First-principles data

DFT (r2SCAN) run on trigonal scandium zirconium nitride Sc4ZrN2 (P3m1) finished: mass density = 4.23 g/cc, E_hull (compound itself excluded from the hull) = 27 meV/atom, E_coh = 5.72 eV/atom, N(E_F) = 0.46 per eV per atom
DFT (r2SCAN) run on BaZnW2Te6 (P-1) finished: mass density = 7.03 g/cc, E_hull (compound itself excluded from the hull) = 68 meV/atom, E_coh = 3.85 eV/atom, N(E_F) = 0.16 per eV per atom
r2SCAN+rVV10 run on triclinic Sc4Ge4NO2F27 (P1) finished: mass density = 2.97 g/cc, E_coh = 4.87 eV/atom
DFT (r2SCAN) run on cubic Li7AsO2 (Fd-3m) finished: mass density = 2.38 g/cc, E_hull (compound itself excluded from the hull) = 137 meV/atom, E_coh = 3.34 eV/atom
DFT (r2SCAN) run on rhombohedral Ta-W-Fe compound Ta5W2Fe6 (R-3m) finished: mass density = 14.17 g/cc, E_hull (compound itself excluded from the hull) = 54 meV/atom, E_coh = 6.48 eV/atom, N(E_F) = 0.55 per eV per atom
DFT (r2SCAN) run on cubic platinum zinc silicide PtZnSi (F-43m) finished: mass density = 9.80 g/cc, E_hull (compound itself excluded from the hull) = 59 meV/atom, E_coh = 4.40 eV/atom, N(E_F) = 0.37 per eV per atom
DFT (r2SCAN) run on orthorhombic aluminum germanide AlGe5 (Pmma) finished: mass density = 4.96 g/cc, E_hull (compound itself excluded from the hull) = 19 meV/atom, E_coh = 3.81 eV/atom, N(E_F) = 0.08 per eV per atom
r2SCAN+rVV10 run on tetragonal lead tin telluride Pb3SnTe4 (P4/mmm) finished: mass density = 7.73 g/cc, E_hull (compound itself excluded from the hull) = 5 meV/atom, E_coh = 3.28 eV/atom
r2SCAN+rVV10 run on Ni2TeS (Pmmn) finished: mass density = 7.02 g/cc, E_hull (compound itself excluded from the hull) = 93 meV/atom, E_coh = 4.13 eV/atom, N(E_F) = 0.08 per eV per atom
r2SCAN+U run on rhombohedral nickel zirconium fluoride NiZrF6 (R-3) finished: mass density = 3.82 g/cc, E_hull (compound itself excluded from the hull) = 19 meV/atom
r2SCAN+rVV10 run on monoclinic ordered CrSeI0.5Br0.5 (Pm) finished: mass density = 5.27 g/cc, E_hull (compound itself excluded from the hull) = 24 meV/atom, E_coh = 3.47 eV/atom
DFT (r2SCAN) run on rhombohedral Ti-Mo-Cr compound Ti2MoCr (R-3m) finished: mass density = 6.46 g/cc, E_hull (compound itself excluded from the hull) = 48 meV/atom, E_coh = 4.64 eV/atom, N(E_F) = 0.71 per eV per atom
DFT (r2SCAN) run on Sn5C (P-1) finished: mass density = 6.05 g/cc, E_hull (compound itself excluded from the hull) = 384 meV/atom, E_coh = 3.60 eV/atom, N(E_F) = 0.02 per eV per atom
DFT-PBEsol run on trigonal Ni-Pd-Cu compound NiPd3Cu2 (P-3m1) finished: mass density = 10.76 g/cc, E_hull (compound itself excluded from the hull) = 55 meV/atom, N(E_F) = 1.04 per eV per atom
DFT (r2SCAN) run on cubic calcium copper oxide CaCu3O4 (Pm-3n) finished: mass density = 5.74 g/cc, E_hull (compound itself excluded from the hull) = -13 meV/atom, E_coh = 4.54 eV/atom
DFT (r2SCAN) run on orthorhombic cesium manganese sulfide Cs2Mn3S4 (Ibam) finished: mass density = 3.89 g/cc, E_hull (compound itself excluded from the hull) = -87 meV/atom, E_coh = 3.87 eV/atom; vs lab value: density 3.86 g/cm³ (orthorhombic, single crystal, X-ray)
DFT (r2SCAN) run on orthorhombic calcium silver silicide Ca3Ag4Si3 (Amm2) finished: mass density = 5.18 g/cc, E_hull (compound itself excluded from the hull) = 92 meV/atom, E_coh = 3.49 eV/atom, N(E_F) = 0.34 per eV per atom
r2SCAN+U+rVV10 run on Rh2O3(II)-type ferric oxide finished: mass density = 5.42 g/cc, E_hull (compound itself excluded from the hull) = 54 meV/atom; vs lab value: Fe2O3 (hexagonal, R-3c): density 5.24 g/cm³
r2SCAN+rVV10 run on monoclinic yttrium gold indium selenide YAu2InSe5 (P2_1/m) finished: mass density = 6.70 g/cc, E_hull (compound itself excluded from the hull) = 173 meV/atom, E_coh = 3.79 eV/atom
DFT (r2SCAN) run on monoclinic zirconium vanadium germanide ZrVGe2 (P2_1/m) finished: mass density = 6.94 g/cc, E_hull (compound itself excluded from the hull) = 194 meV/atom, E_coh = 5.00 eV/atom, N(E_F) = 0.41 per eV per atom
DFT (r2SCAN) run on tetragonal Ba2FeCoZn2As4 (P-4m2) finished: mass density = 6.20 g/cc, E_hull (compound itself excluded from the hull) = 42 meV/atom, E_coh = 3.51 eV/atom, N(E_F) = 0.04 per eV per atom
DFT (r2SCAN) run on monoclinic gallium iridium oxide Ga2IrO5 (C2/m) finished: mass density = 8.08 g/cc, E_hull (compound itself excluded from the hull) = 40 meV/atom, E_coh = 5.00 eV/atom, N(E_F) = 0.18 per eV per atom
r2SCAN+U run on orthorhombic copper cadmium oxide Cu2Cd3O5 (Immm) finished: mass density = 7.65 g/cc, E_hull (compound itself excluded from the hull) = 113 meV/atom
DFT (r2SCAN) run on orthorhombic yttrium oxide Y8O11 (P2_12_12_1), non-spin-polarized finished: mass density = 4.91 g/cc, E_coh = 7.09 eV/atom
DFT (r2SCAN) run on cubic MnN (manganese mononitride) (Fm-3m), non-spin-polarized finished: mass density = 7.23 g/cc, E_coh = 3.85 eV/atom, N(E_F) = 1.357 per eV per atom
DFT (r2SCAN) run on hexagonal titanium chromium boride TiCrB4 (P6/mmm) finished: mass density = 4.85 g/cc, E_hull (compound itself excluded from the hull) = 14 meV/atom, E_coh = 6.21 eV/atom, N(E_F) = 0.29 per eV per atom
r2SCAN+rVV10 run on monoclinic La2CuP2O (C2/m) finished: mass density = 5.82 g/cc, E_coh = 5.72 eV/atom
DFT (r2SCAN) run on tetragonal iron titanium nitride Fe3Ti2N3 (I4/mmm) finished: mass density = 6.21 g/cc, E_hull (compound itself excluded from the hull) = 153 meV/atom, E_coh = 5.60 eV/atom, N(E_F) = 0.58 per eV per atom
DFT (r2SCAN) run on orthorhombic manganese beryllium aluminum boride Mn4BeAlB4 (Pmma) finished: mass density = 5.51 g/cc, E_hull (compound itself excluded from the hull) = 41 meV/atom, E_coh = 4.87 eV/atom, N(E_F) = 0.39 per eV per atom
r2SCAN+rVV10 run on monoclinic copper mercury beryllium oxide Cu2HgBeO5 (P2) finished: mass density = 7.19 g/cc, E_hull (compound itself excluded from the hull) = 126 meV/atom, E_coh = 4.04 eV/atom, N(E_F) = 0.12 per eV per atom
r2SCAN+U run on orthorhombic Li2MnVO4F (Pnma) finished: mass density = 3.28 g/cc, E_hull (compound itself excluded from the hull) = 43 meV/atom
DFT (r2SCAN) run on tetragonal V-Cr-Ga compound V4CrGa3 (P4/mmm) finished: mass density = 6.74 g/cc, E_hull (compound itself excluded from the hull) = 119 meV/atom, E_coh = 3.97 eV/atom, N(E_F) = 0.42 per eV per atom